monoclinic Ba2BiSbO6; r2SCAN; onset of strong absorption (10 per μm): 3.287 eV; reflectance at 589 nm: 16.05 %; refractive index at 589 nm: 2.337; extinction coefficient at 589 nm: 0.000; refractive index at 193 nm: 2.190; extinction coefficient at 193 nm: 0.850
cubic CdHg3S4 in P-43m; PBEsol; volume: 25.4 Å³ per atom
ZrSHBr, neutral vacant Zr site (Va_Zr) in a sheet, supercell size: 48 atoms; HISS; calculated widest gap near the Fermi level: 2.140 eV; calculated gap between filled and empty levels: 0.919 eV; net spin moment of the cell: 2 μB; largest spin moment on one atom: 0.175 μB
AgSn2As3 in Cc, Al substituting for Sn (site 2 of 2), 1 in 12; PET-OMat-S+D3(BJ) (machine-learned potential); substitution energy: -0.49 eV
β-PdCu, substitutional Hf on the Cu site (Hf_Cu), 25% Hf substitution; r2SCAN; lattice constant a: 3.061 Å; mean distance from the doped site to its 8 nearest neighbours: 2.651 Å; change in volume per atom: 8.041 %
hexagonal zinc(II) selenide, substitutional Ta on the Zn site (Ta_Zn), 4.17% Ta substitution; DD-r2SCANH (remark: doubtful: the cells may differ in a second way, such as a distortion that only some of them made, so their differences needn't come from the stated change); calculated widest gap near the Fermi level: 1.556 eV; vs lab value: undoped ZnSe (wurtzite, P63mc): band gap = 2.8 eV (0 K, direct)
tetragonal Fe5B2Si in I4/mcm, substitutional Be on the Si site (Be_Si), 1 of 4 replaced; r2SCAN+rVV10 (remark: doubtful: it includes the strain energy of another functional's geometry); substitution energy: 0.36 eV
trigonal Pd6Sb2P in P31m, neutral vacant Pd site (Va_Pd) (12-fold site), 27-atom supercell, elemental reference states; r2SCAN; formation energy: 0.74 eV
rhombohedral MgCd4Se2Te3 in R3m; PET-MAD-S 1.6 (machine-learned potential); lowest optical phonon at the zone centre (negative if imaginary): 21.64 cm⁻¹
Ba2AuSe in Cmcm, (001) surface, 11.8 Å film; HISS; calculated band gap: 0.00 eV
Sc5SiSe3S in Cm; PBEsol; bulk modulus: 91 GPa
cubic Mn8LiCo15Si8 in F-43m; r2SCAN; lattice constant a: 11.17 Å
triclinic AlBAs2 in P1, substitutional S on the As site (S_As) (site 6 of 6), 1 of 24 replaced; r2SCAN; net spin moment of the cell: 1 μB; largest spin moment on one atom: 0.358 μB
monoclinic Mg3MoN4 in C2/m, (001) slab, 12.1-Å-thick slab; AM05; ionization energy: 3.99 eV
Cs2PbGe2Te4 in C2/m; PBEsol; formation energy: -0.49 eV per atom
tetragonal AuHf in P4/nmm, neutral O in an interstitial position (O_i), 32-atom supercell, elemental reference states; TM (remark: doubtful: it includes the strain energy of another functional's geometry); formation energy: -4.95 eV
orthorhombic Hg4S3Se in Pmn21; Stillinger-Weber (force field); shear modulus (Hill average): 22.73 GPa; Young's modulus (Hill average): 60.96 GPa; Poisson's ratio (Hill average): 0.341; longitudinal speed of sound in a polycrystal: 3.462 km/s; transverse speed of sound in a polycrystal: 1.702 km/s; elastic Debye temperature: 192.4 K
hexagonal LaPd2Al3 in P6/mmm; rSCAN; density of states within about 0.4 eV of the Fermi level: 0.457 states/eV per atom
trigonal RbGeSbBr6 in P312; PBEsol; lattice constant a: 7.169 Å; lattice constant c: 7.583 Å; density: 3.736 g/cm³; mean distance to the nearest neighbour: 2.862 Å; shortest distance between two atoms: 2.790 Å
cubic Cs2KRhF6 in Fm-3m, substitutional Ba on the K site (Ba_K), 1 of 4 replaced; r2SCAN; net spin moment of the cell: 1 μB; largest spin moment on one atom: 0.266 μB
Ni2CuAl4 in Amm2, (010) surface, 6.9 Å film; PBEsol; density of states within about 0.2 eV of the Fermi level: 0.476 states/eV per atom
orthorhombic Y6PdNi in Pmc21, substitutional Ti on the Y site (Ti_Y) (site 2 of 4), 1 of 24 replaced; r2SCAN+rVV10 (remark: doubtful: the cells may be in different spin or electronic states, so their differences needn't come from the stated change); substitution energy: 0.87 eV
trigonal In8P4As3Sb in P3m1, neutral interstitial In (In_i), 48-atom supercell, elemental reference states; PBEsol; formation energy: 1.72 eV
tetragonal BaLaFeO4 in I4mm, (100) slab, 3.8-Å-thick slab; PBEsol; magnetic moment: 0.71 μB per atom